DFT results

We ran LAK on r2SCAN geometries on a Zn atom (bonded to 3 O at 1.82 to 2.02 Å) in a-InGaZnO₄ at a low density of 4.75 g/cm³ (melt-quench model no. 8, without defects) (remark: such values missed their lab check; a learned potential made the glass) and found that its ⁶⁷Zn quadrupole coupling C_Q (eQV_zz/h) is 54.5 MHz.